Calculated properties

Calculations on RuCuAl4 (P4/mmm) with PBEsol yield a cell parameter a of 4.102 angstrom, a length of lattice vector c of 5.781 angstrom, a crystallographic density Dx of 4.653 g/cm³, a mean NN distance of 2.506 angstrom and a shortest nearest-neighbor distance of 2.505 angstrom.

With r2SCAN, we obtain for SnGe₃ (P-3m1, trigonal) a cell parameter a of 4.174 angstrom and a length of lattice vector c of 13.70 angstrom.